Crystal, Space group, System, Theory, Remark, Adsorption energy of CO by HSE06+D4 [eV]
orthorhombic CoSbSe(0 0 1) slab, "Pbca, no. 61", slab: large, the study of adsorption in HSE06+D4 (starting from r2SCAN+rVV10's structures), -, -1.79
rhombohedral NaZr₃O₂N₂(0001) slab, "R3̄m, no. 166", -, the study of adsorption in HSE06+D4 (starting from r2SCAN's structures), -, -0.33
half-Heusler HfCoSb(1 1 0) slab, -, slab: large, the study of adsorption in HSE06+D4 (starting from r2SCAN+rVV10's structures), -, -2.98
orthorhombic PdSnIrSbS₂(0 1 0) slab, "Pca2₁, no. 29", slab: large, the study of adsorption in HSE06+D4 (starting from r2SCAN+rVV10's structures), -, -1.85
hexagonal Mo₃Au₂N₂(0001) slab, "P6₃/mmc, no. 194", -, the study of adsorption in HSE06+D4 (starting from r2SCAN's structures), -, -0.66
CuGaSiTe4, Pc, "(010) surface, slab: large", the study of adsorption in HSE06+D4 (starting from r2SCAN+rVV10's structures), -, -0.07
orthorhombic ZnBeTe₂(0 1 0) slab, "Pna2₁, no. 33", -, the study of adsorption in HSE06+D4 (starting from r2SCAN+rVV10's structures), -, -0.79
trigonal ordered LiBa₀.₇₅Sr₀.₂₅P(101̄2) slab, "P3̄m1, no. 164", slab: large, the study of adsorption in HSE06+D4 (starting from r2SCAN's structures), on one of two sides that nearly tie, -1.04